Computed values

r2SCAN predicts that Hf4InAlC2 (space group P-3m1) has an average Bader volume of Hf of 14.2 Å^3, an average Bader volume of In of 27.4 Å^3, an average Bader volume of Al of 24.4 Å^3 and an average Bader volume of C of 14.0 Å^3.